First-principles data

formula; system; method; remark; shortest bond length Zr-N [Å]; longest bond length Zr-N [Å]; shortest bond length Zr-F (to the surface) [Å]; longest bond length Zr-F (to the surface) [Å]; height above the adsorbate-free surface's top heavy atom [Å]
fluorinated monoclinic HfO2(-111) surface (18.3 F/nm²); Zr atom (bonded to 4 N, and to 2 F of the surface) of intact adsorbed Zr(NMe2)4, adsorbate coverage of 0.76 per nm²; r2SCAN+rVV10; "the surface is metastable, as it has a lower form; a bond of the surface opens"; 1.99; 2.41; 2.26; 2.50; 1.4